Computed values

Task: estimate the r²SCAN + SOC result for FrHBrCl in Pm.
Answer: electronic band gap at the r2SCAN+SOC level 4.84 eV

Task: estimate the r²SCAN result for Zr4GaGe in P4/mcc.
Answer: shear modulus G 78.4 GPa, elastic modulus (E) 193 GPa, negative ratio of transverse to axial strain 0.23, ρ_calc 6.95 g/cm^3, bulk modulus (K) 118 GPa and A^U 0.20